Calculated properties

formula	system	theory	remark	result
an O vacancy with added S near the interface of amorphous Al2O3 on amorphous InGaZnO4	0.7 Å into the amorphous InGaZnO4 from interface 2	HISS	one site in one model; a lower structure may be missing; includes a wider rearrangement of the stack; an unsure charge correction; not checked against measurements	Eb(S) at EF = EV of a-InGaZnO4 (vs. free S atom, Eb > 0 means bound) 7.56 eV; Eb(S) at EF = midgap of a-InGaZnO4 (vs. free S atom, Eb > 0 means bound) 4.00 eV
near-interfacial V_O defect with one S atom added, a-SiO2 on a-InGaZnO4, model #2	in the amorphous SiO2, 0.4 Å away from interface 1	DFT-HSE06	one site in one model; includes a wider rearrangement of the stack; not checked against measurements	energy gain on capture of a free S atom (positive if bound) without change of the charge state +2 3.34 eV; energy gain on capture of a free S atom (positive if bound) without change of the charge state +1 3.58 eV; energy gain on capture of a free S atom (positive if bound) without change of the charge state 0 4.21 eV; Eb(S) at EF = EV of a-InGaZnO4 (vs. free S atom, Eb > 0 means bound) 4.51 eV; Eb(S) at EF = midgap of a-InGaZnO4 (vs. free S atom, Eb > 0 means bound) 3.74 eV; energy required to remove the S atom to a free atom, with the Fermi level at the CBM of amorphous InGaZnO4 4.21 eV
Si_DB–S complex (Si back-bonded to Ge, O and Si) close to the interface of the HfO2/SiO2 bilayer with Si0.75Ge0.25(001) fully strained to Si	distance into Si0.75Ge0.25 from interface 1: 0.6 Å (upper (001) face of Si0.75Ge0.25, SiO2 overlayer)	DFT-r2SCAN	one site in one model; the site was built around H, so may be tight; a lower structure may be missing; not checked against measurements	energy gain on capture of a free S atom (positive if bound) without change of the charge state 0 3.79 eV; energy gain on capture of a free S atom (positive if bound) without change of the charge state -1 4.57 eV; binding energy with respect to free atomic sulfur (positive if favorable) for a Fermi level at the Si0.75Ge0.25 valence band edge 3.79 eV; S removal energy referenced to the free atom at EF = (Ec + Ev)/2 of Si0.75Ge0.25 (positive if bound) 3.97 eV; energy released on binding a free S atom with the Fermi level at the bottom of the Si0.75Ge0.25 conduction band 4.26 eV